Computed values

the gas-phase dissociation SiH2Br2⁻ → SiHBr2 + H⁻ was studied in ωB97M-V//ωB97X-D3(BJ) (remark: not checked against measurements), where its energy of dissociation at 0 K equals 3.71 eV.
Within ωB97M-V//ωB97X-D3(BJ), the gas-phase dissociation InMe(acac)⁺ → In(acac)⁺ + CH3 (acac: acetylacetonato) (remark: not checked against measurements) is found to have an energy of dissociation at 0 K of 2.82 eV.
the gas-phase dissociation Se(vinyl)⁻ → Se⁻ + C2H3 was studied in ωB97M-V//ωB97X-D3(BJ) (remark: not checked against measurements), where its energy of dissociation at 0 K equals 3.22 eV.
Within ωB97M-V//ωB97X-D3(BJ), loss of NH2 from gas-phase Y(NH2)2⁺ to form Y(NH2)⁺ (remark: not checked against measurements) is found to have an energy of dissociation at 0 K of 4.25 eV.
the breakup of the free Ni(CO)⁺ cation into a neutral Ni atom and the fragment ion CO⁺ was studied in ωB97M-V//ωB97X-D3(BJ) (remark: not checked against measurements; unsure, as CCSD(T) disagrees; the double hybrid and the other functionals disagree), where its energy of dissociation at 0 K equals 8.39 eV.
the gas-phase dissociation SbOF⁺ → SbO⁺ + F was studied in ωB97M-V//ωB97X-D3(BJ) (remark: not checked against measurements), where its energy of dissociation at 0 K equals 2.52 eV.
H loss from AlHBr⁺ to give AlBr⁺ in the gas phase was studied in ωB97M-V//ωB97X-D3(BJ) (remark: not checked against measurements), where its energy of dissociation at 0 K equals 3.24 eV.
the gas-phase dissociation CClI2⁻ → CI2⁻ + Cl was studied in ωB97M-V//ωB97X-D3(BJ) (remark: not checked against measurements), where its energy of dissociation at 0 K equals 3.24 eV.
the gas-phase dissociation OtBu⁺ (rearranged) → Me2CO + CH3⁺ (parent molecule: tert-butoxyl radical) was studied in ωB97M-V//ωB97X-D3(BJ) (remark: not checked against measurements), where its energy of dissociation at 0 K equals 4.02 eV.
the gas-phase dissociation FeMe2⁻ → FeMe⁻ + CH3 was studied in ωB97M-V//ωB97X-D3(BJ) (remark: not checked against measurements), where its energy of dissociation at 0 K equals 2.82 eV.
Within ωB97M-V//ωB97X-D3(BJ), the gas-phase dissociation TaI2⁺ → TaI + I⁺ (remark: not checked against measurements; includes a large, rough spin-orbit shift; a ground state's spin is unsure) is found to have an energy of dissociation at 0 K of 6.79 eV.
Within ωB97M-V//ωB97X-D3(BJ), the gas-phase dissociation WCl3Br2⁻ → WCl3Br + Br⁻ (remark: not checked against measurements) is found to have an energy of dissociation at 0 K of 2.36 eV.
Within ωB97M-V//ωB97X-D3(BJ), the fragmentation of gaseous SeH⁺ to Se⁺ and neutral H (remark: not checked against measurements) is found to have an energy of dissociation at 0 K of 3.13 eV.
Within ωB97M-V//ωB97X-D3(BJ), the gas-phase dissociation TiF4(thf)⁺ (in loosely held pieces) → TiF3(thf)⁺ + F (thf: tetrahydrofuran) (remark: not checked against measurements) is found to have an energy of dissociation at 0 K of 2.32 eV.
Within ωB97M-V//ωB97X-D3(BJ), the gas-phase dissociation NEt2⁻ → CH3CH2NCH2 + CH3⁻ (parent molecule: diethylaminyl radical) (remark: not checked against measurements) is found to have an energy of dissociation at 0 K of 1.64 eV.
Within ωB97M-V//ωB97X-D3(BJ), the dissociation of gaseous SnH2(NH2)2⁺ into SnH(NH2)2 and H⁺ (remark: not checked against measurements) is found to have an energy of dissociation at 0 K of 7.98 eV.